Calculated properties

atomic S adsorbed on bare TiN(100), coverage 0.86 per nm²
functional: RPBE
remark: a bond of the surface opens
shortest bond from adsorbate S to surface Ti: 2.15 Å